First-principles data

a Si dangling bond (backed by two Si and one O) near the interface of Al2O3/SiO2 on Si(001), 0.5 Å into the Si from interface 1, the upper (001) face of Si against SiO2, total charge 0, reaction: Si• + H2 → Si-H + H / r²SCAN + harmonic transition-state theory (remark: one path at one site in one model; the released atom ends up bonded, not free; only H's modes are counted; no tunnelling; the same calculation in HSE06 missed its lab check) / kinetic isotope effect on the forward rate, hydrogen over deuterium (at 125 °C) 5.1 / kinetic isotope effect on the forward rate, hydrogen over deuterium (at 400 °C) 3.0 / kinetic isotope effect on the reverse rate, hydrogen over deuterium (at 125 °C) 3.3 / kinetic isotope effect on the reverse rate, hydrogen over deuterium (at 400 °C) 2.0